Computed values

* BaWO3F2 (Pmn21): DFT-HSE06 volume 17 Å³ per atom
* As6 Au3 Ge3 Sn2 (I-43m): DFT-r2SCAN shear modulus 32 GPa, Young's modulus 83 GPa